1. Ti2CrAl5 (space group I4/mmm): GGA-PBE ρ 3.81 g/cm³, decomposition energy ΔE_d (compound minus competing phases) 64 meV atom⁻¹, cohesive energy 4.28 eV per atom, DOS(E_F) 0.56 per eV per atom
2. AgHTe (space group P213): r²SCAN ρ 4.90 g/cm³, cohesive energy 2.41 eV per atom